DFT results

r²SCAN run on Ni₆SiSb [P4/mmm] finished: elastic constant (C11) = 310 GPa, elastic constant (C12) = 157 GPa, elastic constant (C13) = 161 GPa, elastic constant (C33) = 302 GPa, elastic constant (C44) = 105 GPa, elastic constant (C66) = 105 GPa
r²SCAN run on CaPdIn₂ [Cmcm] finished: elastic constant (C11) = 110 GPa, elastic constant (C12) = 46.4 GPa, elastic constant (C13) = 61.6 GPa, elastic constant (C22) = 89.0 GPa, elastic constant (C23) = 47.2 GPa, elastic constant (C33) = 96.6 GPa
r²SCAN run on BaSnF6 [R-3] finished: elastic constant (C15) = -0.7 GPa
r2SCAN+rVV10 run on Tb₆Br₇ [C2/m] finished: elastic constant (C11) = 49.6 GPa, elastic constant (C12) = 18.5 GPa, elastic constant (C13) = 23.0 GPa, elastic constant (C22) = 65.4 GPa, elastic constant (C23) = 18.3 GPa, elastic constant (C33) = 52.6 GPa